Within r2SCAN, Li2MgSiO4 (P21/c) is found to have a calculated band gap of 5.58 eV.
Within r2SCAN+rVV10 shifted to the HSE06 gap, monoclinic Sn<sub>3</sub>WO<sub>6</sub> (C2/c, No. 15) is found to have a calculated onset above band gap of 0.08 eV, an onset of direct absorption at 10 per μm of 3.11 eV, a direct absorption at 589 nm of 0.00 per μm and an efficiency of an ideal solar cell 0.5 μm thick by direct absorption of 7.9 %.
tetragonal Ca<sub>2</sub>Pd<sub>5</sub>SnGe<sub>2</sub> (P4/mbm, No. 127) was studied in r2SCAN, where its calculated band gap equals 0.00 eV.
Li5Mn3O8 (P1) was studied in r2SCAN+U shifted to the HSE06 gap, where its refractive index at long wavelengths equals 2.17, its electronic permittivity equals 4.70, its refractive index at 589 nm equals 2.26, its birefringence at long wavelengths equals 0.190, its birefringence at 589 nm equals 0.216 and its onset of direct absorption at 1 per μm equals 2.88 eV.